We ran DFT-PBEsol on rhombohedral GeSi₁₁C₂ [R3m, #160] (under uniaxial strain of -2.4% in the [0001] direction) (remark: without LO-TO splitting) and found that its highest-frequency Γ mode without LO–TO splitting is 741 1/cm.